ilmenite-type LiNbO<sub>3</sub> by vdW-DF-cx (remark: doubtful) → electron band mass 2.28 m₀
Ba<sub>3</sub>MgNb<sub>2</sub>O<sub>9</sub> in P-3m1, trigonal, at 5 GPa by GLLB-SC → electron band mass 0.88 m₀
zinc-blende CdS in F-43m, -0.75% biaxial strain in the (110) plane by GLLB-SC → electron band mass 0.17 m₀ [experiment: unstrained CdS (phase not stated): electron mass 0.2 m_e (isotropic)]
Cd<sub>2</sub>ZnS<sub>2</sub>Se in P3m1, trigonal, (0001) biaxial strain, ε = +0.75% by PBE → electron band mass 0.11 m₀